| formula | space group | case | functional | result |
|---|---|---|---|---|
| SnSi₂CGe₂ | I4̄m2, no. 119 | - | DFT (PBEsol) | lowest optical phonon frequency at Γ (imaginary shown as negative) 41.35 cm⁻¹ |
| Mg₃ZnO₄ | Cmmm, no. 65 | - | DFT (PBE) | lowest optical phonon frequency at Γ (imaginary shown as negative) 151.7 cm⁻¹; average high-frequency dielectric constant 3.607 |
| GaScSi2O7 | C2 | - | DFT (PBE) | lowest optical phonon frequency at Γ (imaginary shown as negative) 144.9 cm⁻¹ |
| MgCdPI | P3m1, no. 156 | +1% (0001) biaxial strain | DFT-LDA | lowest optical phonon frequency at Γ (imaginary shown as negative) 31.45 cm⁻¹ |
| Ga₂PAs | R3m, no. 160 | in the unit cell of In₂PAs | SevenNet-l3i5 (machine-learned potential) | lowest optical phonon frequency at Γ (imaginary shown as negative) 81.04 cm⁻¹ |
| rutile SnO2 | P42/mnm | +2.4% biaxial strain in the (110) plane | DFT (PBE) | lowest optical phonon frequency at Γ (imaginary shown as negative) 122.5 cm⁻¹ |
| alpha-cristobalite SiO2 | P41212 | -1.5% uniaxial strain along [001] | SevenNet-0 (machine-learned potential) | lowest optical phonon frequency at Γ (imaginary shown as negative) 40.15 cm⁻¹ |
| Cs₂TiBrI₅ | I4mm, no. 107 | - | DFT-LDA | lowest optical phonon frequency at Γ (imaginary shown as negative) 17.74 cm⁻¹ |
| ScNbIr₆B | F4̄3m, no. 216 | - | MACE-MPA-0 (machine-learned potential) | lowest optical phonon frequency at Γ (imaginary shown as negative) 83.86 cm⁻¹ |
| GeBi₂Te₄ | - | two-dimensional (2D) nanosheet, +1% in-plane biaxial strain | PET-OMAD-S (machine-learned potential) | lowest optical phonon frequency at Γ (imaginary shown as negative) 29.32 cm⁻¹ |
| SrMg2CO | P3m1 | -2.4% biaxial strain in the (10-10) plane | DFT (PBEsol) | lowest optical phonon frequency at Γ (imaginary shown as negative) 132.3 cm⁻¹ |
| In₄TeSe₂S | Fmm2, no. 42 | - | DFT (PBEsol) | lowest optical phonon frequency at Γ (imaginary shown as negative) -35.49 cm⁻¹ |